Calculated properties

## alpha-Al₂O₃ in R-3c, pair made of yttrium at the aluminum position and chlorine at the oxygen position, charge 0, spin 1/2, about C1 symmetry, nucleus: Cl with 3 Al at 2.12 to 2.24 Å and 1 Y at 2.44 Å, part of the defect, 2.44 Å from the atom with the most spin
hybrid DFT (HSE06) results
remark: this charge is never the stable one; the isotropic part lacks core polarization; in a test radical the isotropic part was over 25% off the all-electron value
³⁵Cl isotropic HFCC: 10.8 MHz
anisotropic ³⁵Cl hyperfine parameter b (A∥ = a + 2b): -1.13 MHz

## 4H-SiC, pair made of chlorine at the carbon position and boron at the carbon position, 4H polytype, charge -1, spin 1/2, on the hexagonal site of C and the quasi-cubic site of C, about C1 symmetry, nucleus: Cl with 3 Si at 2.20 to 2.45 Å, part of the defect, 2.45 Å from the atom with the most spin
r2SCAN on HSE06 geometries results
remark: the isotropic part lacks core polarization; in a test radical the isotropic part was over 25% off the all-electron value
³⁵Cl isotropic HFCC: 39.8 MHz
anisotropic ³⁵Cl hyperfine parameter b (A∥ = a + 2b): 2.36 MHz